Calculations on Na5Bi4 in Immm with r2SCAN+rVV10, for the best-conducting or the mean polarisation yield a first plasmon energy Ep (best-conducting or mean polarisation) of 3.54 eV.
With r2SCAN, for the best-conducting or the mean polarisation, we obtain for orthorhombic MoNiSi in Cmcm (remark: above a zero of ε1 at 0.64 eV that is too damped to count) a first plasmon energy Ep (best-conducting or mean polarisation) of 22.40 eV.